DFT results

With DFT (r2SCAN), we obtain for Zn11SnTe8Se4 (space group P1) a total magnetic moment per atom of 0.00 μB per atom.
Calculations on CaCu2TiO4 (space group P2/c) with DFT (r2SCAN) yield a formation enthalpy of -2.29 eV atom⁻¹.
With DFT (r2SCAN), we obtain for Zr15WO9N16 (space group R3) a shear modulus of 95 GPa and an elastic modulus (E) of 245 GPa.
With hybrid DFT (HSE06), we obtain for Y4N2Te3 (space group P2_1/c) a calculated energy gap of 2.31 eV.